{"formula": "quaternary Heusler MnCoNiSn", "xc": "GGA-PBE", "calculated band gap [eV]": 0.00}
{"formula": "CdHgZnS3", "sg": "P3m1, #156", "case": "biaxial ε_∥ = +2%, (0001) plane", "xc": "r²SCAN", "remark": "without LO-TO splitting", "top zone-centre optical mode [cm^-1]": 319}
{"formula": "NbMoGe2Si2", "sg": "Pm", "case": "-1.5% biaxial strain in the (001) plane", "xc": "GGA-PBE", "DOS within ~0.4 eV of E_F [states/eV per atom]": 0.323, "E_strain [meV per atom]": 7.648, "half-trace of the in-plane stress tensor (compression negative) [GPa]": -5.324}
{"formula": "CdSn3S4", "sg": "R-3m, #166", "case": "[0001] axis strained uniaxially by +1.5%", "xc": "GGA-PBE", "remark": "doubtful: the gap is so narrow that the bands may be crossed or inverted", "calculated lowest direct band-gap energy E_dir [eV]": 0.132}